Computed values

[HSE06] Ag3Tl2BiO6 in C2/m, under biaxial strain of +1.6% in the (100) plane: volume = 17.1 Å³/atom
[HSEsol] InGa3NAs3 in Pm: volume = 20.1 Å³/atom
[MACE-MPA-0 (machine-learned potential)] Y2PdSn3 in Cm: volume = 24.6 Å³/atom
[r2SCAN] Hf2WNi in P4/mmm: volume = 17.1 Å³/atom
[MS0] W3VC2Si2 in P3m1: volume = 12.3 Å³/atom
[AM05] LaAlF6 in R-3: volume = 17.6 Å³/atom
[HSE06+D3(BJ)] InGaSSe in P63mc: volume = 24.3 Å³/atom
[r2SCAN] KNaS in P63/mmc: volume = 25.4 Å³/atom
[CHGNet 0.3.0 (machine-learned potential)] Pt8NiPd in P4/m, under biaxial strain of -0.8% in the (001) plane: volume = 15.2 Å³/atom
[PBEsol+D3(BJ)] Hg3STe2 in Imm2: volume = 31.0 Å³/atom
[PBEsol] In3PTe2 in I4/mmm: volume = 26.1 Å³/atom
[N12] Sc2Rh3In2 in R-3m: volume = 18.0 Å³/atom